Computed values

Task: estimate the CCSD(T)//ωB97X-D3(BJ) result for the gas-phase silylation HfCl4 + Si2Cl6 → Hf(SiCl3)Cl3 + SiCl4 (remark: not checked against measurements; an atom bridges the metal and another atom in the product).
Answer: heat of reaction ΔH at 298 K 104.4 kJ/mol